DFT results

Calculations on RuH in Fm-3m, cubic with r2SCAN yield an average volume per atom of 8 Å3/atom.